HSE06 gives a near-interface Si dangling bond with three C back-bonds at Al₂O₃/4H-SiC(0001) (0.8 Å into the 4H-SiC from interface 1, the Si face, (0001), of 4H-SiC against Al2O3, total charge 0, reaction: Si• + NH3 → Si-NH2 + H) (remark: one path at one site in one model; an end point may not be fully relaxed; more than one step, with one saddle converged; not checked against measurements) an ETS − E(DB⁰) − E(NH₃, gas) of 1.12 eV.